Calculated properties

We ran rVV10 on arsenic replacing tellurium (As_Te) (site 1 of 2) in a sheet of GeSb2Se2Te2 (substitution level 1/8) and found that its lattice constant a is 4.142 Å, its height between the outermost atoms is 11.05 Å, its mean distance from the doped site to its 3 nearest neighbours is 2.783 Å and its change in area per atom is -1.807 %. When the (100) surface of Sn2SSe [Pmn21] (8.2 Å film) is calculated with HSE06, the ionization potential is 5.5 eV.